First-principles data

Calculations on an ordered monolayer of the thiol C7H8S (R-SH → RS* + ½ H2, R = benzyl) on Ru(0001) (clean surface) (Γ = 3.17 molecules nm⁻², 1/cell) with rev-vdW-DF2 (remark: this kind of calculation missed its lab check; such changes were mostly too negative) yield a change in work function on coating of -1.80 eV. With BEEF-vdW on rev-vdW-DF2 geometries, we obtain for an ordered monolayer of the amine C8H19N (R-NH2 → RNH2*, R = octyl) on uncoated TiN(100) substrate (Γ = 4.48 molecules nm⁻², 2/cell) (remark: this kind of calculation missed its lab check; such changes were mostly too negative) a change in work function on coating of -1.14 eV. Calculations on an ordered monolayer of the thiol C6H5F9S (R-SH → RS* + ½ H2, R = 1H,1H,2H,2H-perfluorohexyl) on Cu(111) (clean surface) (Γ = 2.6 molecules nm⁻², 1/cell) with BEEF-vdW on rev-vdW-DF2 geometries (remark: this kind of calculation missed its lab check; without the metal adatoms that real thiolates bind; such changes were mostly too negative) yield a change in work function on coating of 0.38 eV. Calculations on an ordered monolayer of the phosphonic acid C12H11O3P (R-PO(OH)2 → RPO3H* + ½ H2, R = biphenyl-4-yl) on W(110) (clean surface) (Γ = 4.04 molecules nm⁻², 2/cell) with optB88-vdW on rev-vdW-DF2 geometries (remark: this kind of calculation missed its lab check; such changes were mostly too negative; noisy by about 0.05 eV) yield a change in work function on coating of -2.74 eV. With r²SCAN+rVV10 on rev-vdW-DF2 geometries, we obtain for an ordered monolayer of the phosphonic acid C2H7O3P (R-PO(OH)2 → RPO3H* + H*, R = ethyl, H* on a surface anion) on bare anatase TiO2(101) (3.45 molecules per nm², 2 per cell) (remark: this kind of calculation missed its lab check; such changes were mostly too negative) a change in work function on coating (the step in the vacuum level, with no band bending) of -1.49 eV. With optB88-vdW on rev-vdW-DF2 geometries, we obtain for an ordered monolayer of the sulfonic acid C4H10O3S (R-SO3H → RSO3* + H*, R = butyl, H* on a surface anion) on clean α-Al$_2$O$_3$(0001) surface (Γ = 3.41 molecules nm⁻², 2/cell) (remark: this kind of calculation missed its lab check; such changes were mostly too negative) a change in work function on coating (the step in the vacuum level, with no band bending) of -0.03 eV. Calculations on an ordered monolayer of the alkyne C6H10 (Si-H* + R-C≡CH → Si-CH=CHR*, R = butyl) on Si(111), with one H on each top Si atom (5.21 molecules per nm², 2 per cell) with optB88-vdW on rev-vdW-DF2 geometries (remark: this kind of calculation missed its lab check; such changes were mostly too negative) yield a change in work function on coating (the step in the vacuum level, with no band bending) of -1.13 eV. With BEEF-vdW on rev-vdW-DF2 geometries, we obtain for an ordered monolayer of the amine C18H39N (R-NH2 → RNH2*, R = octadecyl) on bare Mo(110) (3.58 molecules per nm², 1 per cell) (remark: this kind of calculation missed its lab check; such changes were mostly too negative) a change in work function on coating of -2.19 eV. Calculations on an ordered monolayer of the thiol C8H18S (R-SH → RS* + H*, R = octyl, H* on a surface anion) on uncoated AlN(10-10) substrate (Γ = 4.32 molecules nm⁻², 2/cell) with optB88-vdW on rev-vdW-DF2 geometries (remark: this kind of calculation missed its lab check; such changes were mostly too negative) yield a change in work function on coating (the step in the vacuum level, with no band bending) of -0.35 eV. With BEEF-vdW on rev-vdW-DF2 geometries, we obtain for an ordered monolayer of the amine C4H11N (R-NH2 → RNH2*, R = butyl) on bare monoclinic HfO2(001) (2.53 molecules per nm², 2 per cell) (remark: this kind of calculation missed its lab check; such changes were mostly too negative; includes a rearrangement of the surface) a change in work function on coating (the step in the vacuum level, with no band bending) of -1.85 eV. With rev-vdW-DF2, we obtain for an ordered monolayer of the thiol C12H26S (R-SH → RS* + ½ H2, R = dodecyl) on Ta(110) (clean surface) (Γ = 3.72 molecules nm⁻², 2/cell) (remark: this kind of calculation missed its lab check; such changes were mostly too negative) a change in work function on coating of -2.11 eV. With rev-vdW-DF2, we obtain for an ordered monolayer of the phosphonic acid C4H11O3P (R-PO(OH)2 → RPO3H* + ½ H2, R = butyl) on bare Co(0001) (3.81 molecules per nm², 1 per cell) (remark: this kind of calculation missed its lab check; such changes were mostly too negative) a change in work function on coating of -1.51 eV.